First-principles data

Pd₃S in Cmcm, no. 63, substitutional Br on the S site, 1/8 substitution by r2SCAN -> density of states within about 0.4 eV of the Fermi energy 0.503 states/eV per atom
Sc₅Ge₃ in P6₃/mcm, no. 193 by PBEsol -> density of states within about 0.4 eV of the Fermi energy 0.670 states/eV per atom
BaCu₂Al₃ in Cmcm, no. 63, neutral vacant Ba site, supercell size: 24 atoms by HSEsol -> density of states within about 0.4 eV of the Fermi energy 0.278 states/eV per atom
ordered Ag₅ZnAs₀.₅P₀.₅ in I4/mmm, no. 139 by r2SCAN -> density of states within about 0.4 eV of the Fermi energy 0.299 states/eV per atom, alloy formation enthalpy from the P4/mmm parent compounds Ag₅ZnP and Ag₅ZnAs 0.670 meV/atom
RuIr₃ in P4/mmm, no. 123, substitutional Pd on the Ir site (next to 8 Ir and 4 Ru), 1/24 substitution by r²SCAN+rVV10 -> density of states within about 0.4 eV of the Fermi energy 0.885 states/eV per atom
ordered VTa₀.₅Nb₀.₅O₄ in Immm, no. 71 by PBEsol -> density of states within about 0.4 eV of the Fermi energy 0.524 states/eV per atom, spin polarisation of the electronic states near the Fermi level 81.42 %, shear modulus (VRH average) 97.61 GPa, E_VRH 256.1 GPa, maximum spin magnetic moment on a single atom 1.368 μ_B, Poisson's ratio (Voigt–Reuss–Hill average) 0.312
NiAs-type SnCu by r²SCAN+D3(BJ)-ATM -> density of states within about 0.4 eV of the Fermi energy 0.319 states/eV per atom
Ge9Si2C in P3m1, Bi substituting for Si (site 2 of 2), 1 in 6 by LDA -> density of states within about 0.4 eV of the Fermi energy 0.160 states/eV per atom
Sr₂Ti₂AsSbOF₂ in I4mm, no. 107 by HSEsol -> density of states within about 0.4 eV of the Fermi energy 0.244 states/eV per atom
BiRu₂AlO₆ in R3, no. 146, neutral vacant Ru site (site 2 of 2), supercell size: 40 atoms by AM05 (remark: doubtful: the smearing may have much effect on the result) -> density of states within about 0.4 eV of the Fermi energy 0.594 states/eV per atom, spin polarisation of the electronic states near the Fermi level -16.77 %, total spin magnetic moment of the cell 6.835 μ_B, maximum spin magnetic moment on a single atom 0.815 μ_B
ordered Sn₀.₂Ge₀.₈ in C2/m, no. 12, substitutional Sb on the Sn site, 1/6 substitution by HSE06 -> density of states within about 0.4 eV of the Fermi energy 0.180 states/eV per atom
Cu₃SbTe₄ in Pmn2₁, no. 31 by r2SCAN -> density of states within about 0.4 eV of the Fermi energy 0.384 states/eV per atom
rock-salt scandium monosulfide, substitutional B on the S site, 1/16 substitution by TM -> density of states within about 0.4 eV of the Fermi energy 0.504 states/eV per atom
dicalcium cuprate in Immm, no. 71, substitutional Te on the Ca site, 1/10 substitution by HSE06 -> density of states within about 0.4 eV of the Fermi energy 0.121 states/eV per atom
Ta4SbS7 in C2/m, close pair by rVV10 -> density of states within about 0.4 eV of the Fermi energy 0.574 states/eV per atom, pair interaction energy E_int (negative values indicate attraction) -0.258 eV
BaLaAl₂O₆ in Fm3̄m, no. 225, substitutional K on the La site, 1/4 substitution by r2SCAN (remark: doubtful: the average over energy may be far from the value at the Fermi level itself, and can even change the other way) -> density of states within about 0.4 eV of the Fermi energy 0.701 states/eV per atom
Ti4N3 in R-3m by SCAN+rVV10 (remark: doubtful: the average over energy may be far from the value at the Fermi level itself, and can even change the other way) -> density of states within about 0.4 eV of the Fermi energy 0.446 states/eV per atom
V₃Mo₄ in R3̄, no. 148 by MS1 -> density of states within about 0.4 eV of the Fermi energy 0.722 states/eV per atom
Ge2Si13C in Cm, neutral Si vacancy (site 10 of 13), 32-atom cell by PBEsol (remark: doubtful: a label or description may not fit the structure that was computed) -> density of states within about 0.4 eV of the Fermi energy 0.174 states/eV per atom
In₅Ga₂Sb₇ in F222, no. 22, substitutional Hg on the In site (site 3 of 3), 1/15 substitution by LDA -> density of states within about 0.4 eV of the Fermi energy 0.431 states/eV per atom
NbRhPtPd in I4̄m2, no. 119 by HSE06 -> density of states within about 0.4 eV of the Fermi energy 0.444 states/eV per atom, shear modulus (VRH average) 110.3 GPa, E_VRH 290.0 GPa, elastic constant C11 338.7 GPa, elastic constant C12 224.5 GPa, elastic constant C13 208.9 GPa
rock-salt indium monoselenide, substitutional vanadium on the In site, 12.5% V doping by BEEF-vdW (remark: doubtful) -> density of states within about 0.4 eV of the Fermi energy 0.405 states/eV per atom, total spin magnetic moment of the cell 2.268 μ_B
Pt3Al in P4/mbm, Fe substituting for Al, 1 in 8 by r²SCAN+rVV10 -> density of states within about 0.4 eV of the Fermi energy 0.531 states/eV per atom, spin polarisation of the electronic states near the Fermi level -1.89 %, total spin magnetic moment of the cell 4.994 μ_B, maximum spin magnetic moment on a single atom 3.651 μ_B
Ga₃Al₃N₅Sb in P3m1, no. 156 by r²SCAN+rVV10 -> density of states within about 0.4 eV of the Fermi energy 0.088 states/eV per atom
ordered In₂.₅Ga₀.₅S₄ in I4̄, no. 82, neutral In self-interstitial, supercell size: 28 atoms by PBEsol -> density of states within about 0.4 eV of the Fermi energy 0.249 states/eV per atom
Y₂Sc₆O in Fm3̄m, no. 225, substitutional F on the O site, 1/4 substitution by PBEsol -> density of states within about 0.4 eV of the Fermi energy 1.384 states/eV per atom
rhombohedral perovskite LaCuO₃, substitutional Hg on the Cu site, 1/8 substitution by LDA -> density of states within about 0.4 eV of the Fermi energy 0.267 states/eV per atom
Rh₂Al₂Si in P3̄m1, no. 164 by MS0 -> density of states within about 0.4 eV of the Fermi energy 0.385 states/eV per atom
Hf2Ti2S5Se3 in P3m1, V substituting for Hf (site 1 of 2), 1 in 8 by rVV10 (remark: doubtful: the moment doesn't fit the electron count, so bands are partly filled on this k-mesh) -> density of states within about 0.4 eV of the Fermi energy 0.330 states/eV per atom, spin polarisation of the electronic states near the Fermi level 19.68 %, total spin magnetic moment of the cell 1.106 μ_B, maximum spin magnetic moment on a single atom 1.183 μ_B
A15 V₃Sn, substitutional Re on the vanadium site, 1/24 substitution by PBEsol -> density of states within about 0.4 eV of the Fermi energy 1.264 states/eV per atom
V3Mn4Si in R-3m, W substituting for V (8-fold site), 1 in 12 by AM05 -> density of states within about 0.4 eV of the Fermi energy 0.642 states/eV per atom, spin polarisation of the electronic states near the Fermi level -14.26 %, total spin magnetic moment of the cell 2.176 μ_B, maximum spin magnetic moment on a single atom 0.296 μ_B
YAu₂Si₂ in I4/mmm, no. 139, neutral Au self-interstitial, supercell size: 25 atoms by HSE06 -> density of states within about 0.4 eV of the Fermi energy 0.213 states/eV per atom